Simulation summary

PBEsol + Landauer transport run on Σ57 (558)[1-10] symmetric tilt grain boundary in bcc Ta (remark: the same calculation in r2SCAN missed its lab check; may depend on the cell's size) finished: specific resistance = 0.550 fΩ m², R̄ = 49.3 %, ballistic Landauer conductance per unit area = 0.8972 ×10¹⁵ S/m²
r2SCAN + Landauer transport run on Σ25 (710)[001] symmetric tilt grain boundary in fcc Al (remark: this method missed its lab check) finished: specific resistance = 0.279 fΩ m², R̄ = 29.0 %, ballistic Landauer conductance per unit area = 1.038 ×10¹⁵ S/m²
PBEsol + Landauer transport run on Σ79 (11 1 6)[11-2] symmetric tilt grain boundary in bcc Mo (remark: the same calculation in r2SCAN missed its lab check) finished: specific resistance = 0.825 fΩ m², R̄ = 50.6 %, ballistic Landauer conductance per unit area = 0.6136 ×10¹⁵ S/m²
PBEsol + spin-orbit coupling + Landauer transport run on Σ17(410)[001] symmetric tilt interface in a bicrystal of fcc Ir (remark: the same calculation in r2SCAN missed its lab check) finished: specific resistance = 0.659 fΩ m², R̄ = 56.1 %, ballistic Landauer conductance per unit area = 0.8513 ×10¹⁵ S/m²